RPBE//rev-vdW-DF2 predicts that HCO* on C6H6-precovered Mo(321), 1.2 C6H6 nm⁻² (slab area 1.67 × 10⁻¹⁴ cm² per cell) (remark: the same calculation in rev-vdW-DF2 missed its lab check on clean surfaces; the clean surface's cell may differ in width) has an adsorption energy penalty vs. the clean surface (positive = weaker binding) of 0.01 eV.
RPBE//rev-vdW-DF2 gives HCO adsorbed on Rh(211) precovered with 1.7 (MeCp) per nm² (1.78 nm² cell) (remark: the same calculation in rev-vdW-DF2 missed its lab check on clean surfaces; the layer rearranges into a lower form than its reference; the clean surface's cell may differ in width) an adsorption energy penalty vs. the clean surface (positive = weaker binding) of -0.36 eV.